DFT results

crystal, space group, functional, remark, lowest zone-center optical phonon frequency (negative if imaginary) [cm⁻¹]
HfMo2N3, P-3m1, SevenNet-0 (machine-learned potential), doubtful: it relaxed to a cell whose proportions differ from the given one's by over 8%, 46.09
WIrO4, Pmmm, MACE-MPA-0 (machine-learned potential), doubtful: it relaxed to a cell whose proportions differ from the given one's by over 8%, 62.11
WGe2SiO8, Cmm2, PET-MAD-S 1.6 (machine-learned potential), -, 164.0
2H-GaAs, -, DFT (LDA), -, 54.87
SrCeAlO4, I4mm, DFT-PBEsol, -, 114.3
InAl2As2Sb, Imm2, DFT-PBEsol, -, 50.16
V3NbC4, Cmmm, PET-OMat-S (machine-learned potential), -, 77.25
Ba2ZrHfO6, P4/mmm, SevenNet-l3i5+D3(BJ) (machine-learned potential), -, 80.22